First-principles data

ordered Sn₀.₂Ge₀.₄Si₀.₄ [C2/m, No. 12], (1 1 0) surface plane, 8.0 Å layer with hydrogen surface passivation by r²SCAN => IP 4.96 eV